When the O2 Sn1(0001) surface (P3₂21, #154) (8.5 Å thin film) is calculated with PBE, the E_surf is 0.40 J/m^2.
When the (101) surface of PdPb2 (I4/mcm) (6.8 Å film) is calculated with PET-MAD-S 1.6 (machine-learned potential), the E_surf is 0.58 J/m^2.
We ran PET-OMat-S (machine-learned potential) on the (0 1 0) facet of frohbergite (FeTe₂) (15.4 Å thin film) and found that its E_surf is 0.67 J/m^2.
We ran r²SCAN on the Pd1 Si2 Ti1(0 1 0) surface (Pmc2₁, #26) (9.5 Å thin film) and found that its E_surf is 1.36 J/m^2.
We ran PBE on the Nb1 Ru2 Ti1(1 1 0) surface (P4/mmm, #123) (6.5 Å thin film) (remark: doubtful: it includes the strain energy of another functional's geometry) and found that its E_surf is 2.25 J/m^2.
When the Rh3 Si2(0001) surface (P-3m1, #164) (10.1 Å thin film) is calculated with PBEsol, the E_surf is 1.94 J/m^2.
When the Ga1 Si1 Ti2(0 1 0) surface (Pmc2₁, #26) (15.3 Å thin film) is calculated with PBEsol (remark: doubtful: it includes the strain energy of another functional's geometry), the E_surf is 2.42 J/m^2.
When the Cd1 Pb3 Rh2(1 1 0) surface (Fmm2, #42) (10.0 Å thin film) is calculated with MACE-MPA-0 (machine-learned potential), the E_surf is 0.65 J/m^2.
When the Al2 Co1 Cu1 Ru2(1 0 0) surface (Cmmm, #65) (8.2 Å thin film) is calculated with WC (remark: doubtful: it includes the strain energy of another functional's geometry), the E_surf is 2.55 J/m^2.
When the brookite TiO₂(0 1 0) surface (Pbca, #61) (4.6 Å thin film) is calculated with PBEsol, the E_surf is 0.79 J/m^2. As measured, TiO2 (brookite, Pbca) has a mean surface energy of 1 J/m² (calorimetry).
When the Au1 Cu2 In2 Ni1(11-20) surface (P3m1, #156) (6.6 Å thin film) is calculated with r²SCAN (remark: doubtful: it includes the strain energy of another functional's geometry), the E_surf is 0.95 J/m^2.
We ran SCC-DFTB (tight binding) on the Ag(11-20) surface (R-3m, #166) (7.2 Å thin film) and found that its E_surf is 1.24 J/m^2. In experiments on Ag (Fm-3m), the mean surface energy is 1.14 J/m².